Computed values

WS2 (dopant: Nb, doping density: 10^20.46/cm³, growth: 1100 °C at anion share 1)
functional: VASP (PBEsol with hybrid band edges)
remark: an upper limit
decimal logarithm of the compensation charge density in cm⁻³: 12

B2 MgAu in Pm-3m, (110) surface
functional: r2SCAN
surface formation energy: 0.92 J m⁻²

trigonal Be2Li4CO2 in P-3m1
functional: r2SCAN
density: 2.20 g/cm^3
energy relative to the most stable decomposition products: 115 meV per atom
cohesive energy per atom: 4.33 eV atom⁻¹

rhombohedral SnCsCl3 in R3m
functional: r2SCAN+rVV10
density: 3.50 g/cm^3
cohesive energy per atom: 3.33 eV atom⁻¹
lab value: SnCsCl3 (monoclinic, P21/c): density = 3.45 g/cm³ (single crystal, directly measured density)

Pd on Pd(100), at 370 K and 0.003 ML/s
functional: VASP (PBE)
terrace diffusion barrier: 0.737 eV
activation barrier for downward interlayer transport: 0.901 eV
log₁₀ of the island number density in cm⁻²: 12.50
exposed seed area fraction after 1 ML of deposition: 31.8 %
fraction of atoms that exchange places with seed atoms: 0.0 %

NaCaPd2P2 in Pmc21
functional: r2SCAN
cell volume per atom: 19.5 Å³/atom

λ-LaBO3 (101) surface
functional: r2SCAN+rVV10
ionization potential (IP): 5.73 eV

Ag3Pd/Ag(111) at 50 °C
functional: VASP (RPBE)
lowest second-layer exchange energy: -0.25 eV
νM–CO (atop): 422 cm^-1
desorption T: 273 K
fractional surface coverage (θ) of CO: 0.25 ML

monoclinic CuKRbP in P21/m
functional: r2SCAN+rVV10
cell volume per atom: 26.8 Å³/atom

orthorhombic Cd2K3F7 in Cmc21
functional: r2SCAN+rVV10
E_f: -2.76 eV atom⁻¹

tetragonal Ti2ZrSi in I-4
functional: r2SCAN
cell volume per atom: 17.9 Å³/atom

hexagonal CuSr2Si in P63/mmc
functional: r2SCAN+rVV10
cell volume per atom: 31.2 Å³/atom

cubic Al4TbLa in F-43m, hydrogen at an interstitial site
functional: r2SCAN
remark: 4f moments left out
binding energy of an extra hydrogen atom to the host lattice: -0.12 eV
volume occupied by a single inserted H atom: 3.2 Å^3
difference in total cell magnetic moment (with minus without one interstitial H atom): 0.00 μ_B

alpha-PbO2
functional: HSE06+D3
E_f: -0.81 eV atom⁻¹
lab value: formation enthalpy = -265.8 kJ/mol (α, 298 K)

RbLuSe2 in P63mc
functional: HSE06
calculated band gap Eg: 2.89 eV

monoclinic U2SiSb (100) surface in C2/m
functional: RPBE
adsorption energy of CO calculated with the RPBE functional: -0.54 eV